Calculated properties

In4AlGaP2As4 (Cm), -1.5% biaxial strain in the (001) plane
functional: GGA-PBEsol
lowest q = 0 optical phonon frequency ν_opt (minus sign if imaginary): 38.92 1/cm